r2SCAN predicts that SrTaF₇ in P2₁/m has a per-axis u_rms of F at T = 0 K of 6.5 pm, a per-axis u_rms of F at T = 300 K of 12.6 pm, a per-axis u_rms of Sr at T = 0 K of 4.2 pm, a per-axis u_rms of Sr at T = 300 K of 9.3 pm, a per-axis u_rms of Ta at T = 0 K of 3.0 pm and a per-axis u_rms of Ta at T = 300 K of 7.9 pm.
r2SCAN predicts that TiSnGeO₆ in P-31c (T/K = 600) has a lattice thermal conductivity (κl) along [100] of 6.9 W/(m K), a lattice thermal conductivity along [010] of 6.9 W/(m K) and a lattice thermal conductivity along the c axis of 7.5 W/(m K).
r2SCAN+rVV10 predicts that BaCaMgSb₂ in Cmc2₁ (T/K = 600) has a third-order anharmonic force in classically sampled thermal configurations as a percent of the harmonic force of 26, a 4ph percentage of the scattering rate of heat-carrying modes of 15 and a wave-like tunneling share of κL in percent of 11.
r2SCAN with spin–orbit coupling predicts that conduction electrons in η-Ta₂N₃ (remark: The undoped crystal's own electrons and holes change the coefficient by 10 μV/K or more up to 10²¹ per cm³ at 300 K, up to 10²¹ at 600 K and up to 10²¹ at 900 K, and the second set's often at heavier doping and lower temperature too. Those values, of which some even have their sign reversed, hang on the overlap, and on giving electrons and holes the same relaxation time. r2SCAN can close a real gap. HSE06 gives these bands no gap) has a Seebeck coefficient at 900 K and a carrier concentration of 1e+18 cm⁻³ of 17 uV/K, a Seebeck coefficient at 900 K and a carrier concentration of 1e+19 cm⁻³ of 17 uV/K, a Seebeck coefficient at 900 K and a carrier concentration of 1e+20 cm⁻³ of 17 uV/K and a Seebeck coefficient at 900 K and a carrier concentration of 1e+21 cm⁻³ of 19 uV/K.